First-principles data

Formula & Case & Method & Remark & Result \\
\hline
one Ta atom on free-standing pristine monolayer 1T-HfS2 & - & HSE06+rVV10 on r²SCAN+rVV10 geometries & not checked against measurements; may not be converged & activation energy for penetration of the sheet from the site where it lands 2.85 eV \\
bare TiN(100) slab & reaction [C4H7O]* + MoOCl4 → Cl* + [C4H7O]MoOCl3* at a full inhibitor layer of butanal (bound by butanal → C4H7O* + ½ H2; 5.6 per nm²), surface cell area 1.78 nm², p = 10 Pa & transition-state theory on r²SCAN+rVV10 & not checked against measurements; each molecule is taken to wait as the bound ion; no saddle was found; the adsorbed precursor is ionized, so this holds only at about one per cell; the products lie above the transition state; with estimated vibrations & log10 of the site-normalised forward rate (s⁻¹) at 400 °C, reverse step neglected 4.1 \\
4H-SiC (P63mc) doped with aluminum to 1.0×10²¹ cm⁻³ (2.08% of the carbon sites) & periodic neutral impurity centers of 3m symmetry, hexagonal site with a first shell of 4 Si, pristine r2SCAN lattice vectors, non-SOC calculation & DFT-r2SCAN & not checked against measurements; another form is close in energy, and other methods may prefer it & CBM energy of the doped crystal relative to the pristine CBM, after alignment at the host cores -0.006 eV; unfolded spectral weight of the conduction band minimum 95 %; percentage contribution of aluminum to the conduction band minimum (CBM) 2.0 %; conduction band edge spin splitting (minority minus majority) 0.015 eV \\
ferroelectric orthorhombic zirconia & substitutional Cl on the O site, Wyckoff 4a site, coordinated by 3 Zr and 1 O, mean neighbour distance 2.23 Å & DFT-HSE06 & the carriers may be the host's own; may be too deep; a charge may not be stable; this method missed its lab check on levels & zero-phonon line for hole capture in charge state 0 4.97 eV; Franck-Condon shift d$_{FC}$ for capture of a hole by a center of charge 0 0.78 eV; mean phonon energy E$_{ph}$ for capture of a hole by the 0 charge state 68 meV; lower bound on the electron–phonon coupling strength (Huang–Rhys S) for hole capture at defect charge 0 11.5; classical barrier height E$_{b}$ for nonradiative h⁺ capture at q = 0 5.58 eV; emission peak energy for radiative hole capture in charge state 0 4.18 eV \\